Simulation summary

Crystal; Space group; System; Theory; Result
hexagonal MnNiSn; P63/mmc, hexagonal; -; GGA-PBEsol; heat of formation -0.10 eV/atom
Pt3CuGe6; R-3m; +3% uniaxial strain along [0001]; GGA-PBEsol; "density of states within about 0.2 eV of the Fermi energy 0.351 states/eV per atom; strain-induced change in total energy 7.441 meV per atom; uniaxial stress (tension positive) 4.540 GPa"